Calculations on AlLaN2 (Pna21, #33) with DFT (r2SCAN) yield a formation energy per atom of -1.47 eV atom⁻¹. Calculations on Al3Fe10Pt17 (P-1, #2) with DFT (r2SCAN) yield a formation energy per atom of -0.45 eV atom⁻¹. Calculations on Al6ClN5O (Cc, #9) with r2SCAN+rVV10 yield a formation energy per atom of -1.76 eV atom⁻¹. With DFT (r2SCAN), we obtain for H2Hf9N10 (P-1, #2) a formation energy per atom of -1.62 eV atom⁻¹. With DFT (r2SCAN), we obtain for CoGe6Sc2 (C2/m, #12) a formation energy per atom of -0.43 eV atom⁻¹. With DFT (r2SCAN), we obtain for CsPd9Ag6S2 (P-3) a formation energy per atom of -0.19 eV atom⁻¹. With DFT (r2SCAN), we obtain for CaIn (I4/mmm) a formation energy per atom of -0.59 eV atom⁻¹. With DFT (r2SCAN), we obtain for LiO4Re (C2/m, #12) a formation energy per atom of -1.99 eV atom⁻¹. Measurements on LiO4Re (phase not stated) find a formation enthalpy of -253.4 kcal/mol (298 K). With r2SCAN+rVV10, we obtain for AsS3Sb (Pnma, #62) a formation energy per atom of -0.21 eV atom⁻¹. With DFT (r2SCAN), we obtain for PtRh2Sn (R-3m, #166) a formation energy per atom of -0.30 eV atom⁻¹. Calculations on Bi12O20Ti (I23, #197) with DFT (r2SCAN) yield a formation energy per atom of -1.49 eV atom⁻¹. With DFT (r2SCAN), we obtain for orthorhombic CuLiO4V a formation energy per atom of -2.03 eV atom⁻¹. Calculations on N30Pd8Zr33 (I4/mmm, #139) with DFT (r2SCAN) yield a formation energy per atom of -1.71 eV atom⁻¹. Calculations on MoNi2P4W (Pmmn, #59) with DFT (r2SCAN) yield a formation energy per atom of -0.57 eV atom⁻¹. With r2SCAN+rVV10, we obtain for BaRhPd7Bi24 (R3) a formation energy per atom of -0.21 eV atom⁻¹. Calculations on Ba4Mn8O27Sr5Ti (R3m, #160) with DFT (r2SCAN) yield a formation energy per atom of -2.67 eV atom⁻¹.